Simulation summary

r2SCAN+rVV10 predicts that NaNpSe2 (R-3m, no. 166) has an occupation n_6d per Np atom of 1.9, an occupation n_5f per Np atom of 4.2, an occupied Np 5f band centre relative to the VBM of -0.78 eV, an occupation n_4p per Se atom of 4.7 and an occupied Se 4p band centre relative to the VBM of -3.05 eV.